First-principles data

* Cr₂SmSi₂ (space group P4/nmm, tetragonal): r2SCAN ΔHf -0.4 eV/atom
* HfCu₂O₄ (space group P1̄, triclinic): r2SCAN ΔHf -2.0 eV/atom
* Fe₅Si₃ (space group P4/mmm, tetragonal): r2SCAN ΔHf -0.2 eV/atom [observed: Fe5Si3 (P63/mcm): formation enthalpy = -245 kJ/mol (298 K)]
* TaNbOs8 (space group Pm): r2SCAN ΔHf -0.1 eV/atom
* CoV₂Hf (space group R3m, rhombohedral), nonmagnetic calculation: r2SCAN ΔHf -0.1 eV/atom
* Fe₁₄Mn₂CaO₂₄ (space group Cm, monoclinic): r²SCAN+U ΔHf -1.8 eV/atom
* KTlRhMo₂O₁₅P₃ (space group P2₁/m, monoclinic): r²SCAN+U ΔHf -2.1 eV/atom
* AgSi₃As₅ (space group P2₁/c, monoclinic): r²SCAN+rVV10 ΔHf 0.0 eV/atom
* Si3B4 (space group P2/m): r2SCAN ΔHf 0.1 eV/atom
* BaAl₂O₆Te (space group P1̄, triclinic): r2SCAN ΔHf -2.6 eV/atom
* Fe3Sn7 (space group Im-3m), no spin: r2SCAN ΔHf 0.3 eV/atom
* SnCoBi₂O₆ (space group P2₁/c, monoclinic): r²SCAN+U+rVV10 ΔHf -1.5 eV/atom
* Ta6GeBi (space group I4/mmm): r2SCAN ΔHf -0.1 eV/atom
* Ni3HfO5 (space group P-1): r²SCAN+U ΔHf -2.1 eV/atom
* Ru₃TiB₂ (space group P3m1, trigonal): r2SCAN ΔHf -0.5 eV/atom
* SnCu₃Li₇Na₄Te₉ (space group C222₁, orthorhombic): HSEsol ΔHf -0.8 eV/atom
* Ti₂CrO₇ (space group P3̄, trigonal): r²SCAN+rVV10 ΔHf -2.7 eV/atom
* MnBaF₆ (space group R3̄m, rhombohedral): r²SCAN+U ΔHf -3.3 eV/atom
* SnRbSb (space group P6₃mc, hexagonal): r2SCAN ΔHf -0.4 eV/atom
* ScY₃Si₃ (space group P2₁/c, monoclinic): r2SCAN ΔHf -0.8 eV/atom
* La₂SrO₄ (space group I4/mmm, tetragonal): r2SCAN ΔHf -3.0 eV/atom
* C11b Ni₂Ta: r2SCAN ΔHf -0.3 eV/atom
* IrMo (space group P4/mmm, tetragonal), nonmagnetic calculation: r2SCAN ΔHf -0.3 eV/atom
* Cu5Si2 (space group P21/m): r2SCAN ΔHf 0.0 eV/atom
* Zn₂OTe (space group P1, triclinic): r²SCAN+rVV10 ΔHf -1.0 eV/atom
* Al₄YN₅ (space group P2₁, monoclinic): r2SCAN ΔHf -1.6 eV/atom
* Ca₄SiO₂ (space group P2/m, monoclinic): r2SCAN ΔHf -2.0 eV/atom
* SnZnSe₂ (space group Pmn2₁, orthorhombic): r²SCAN+rVV10 ΔHf -0.6 eV/atom
* WRu₃O₈ (space group Immm, orthorhombic): r2SCAN ΔHf -1.5 eV/atom
* MoHf₃N₆ (space group P2₁/m, monoclinic): r2SCAN ΔHf -1.4 eV/atom
* Al2MoO5 (space group P-1): r2SCAN ΔHf -2.8 eV/atom
* Ni₂CuBiO₆ (space group P2₁/c, monoclinic): r²SCAN+U+rVV10 ΔHf -0.9 eV/atom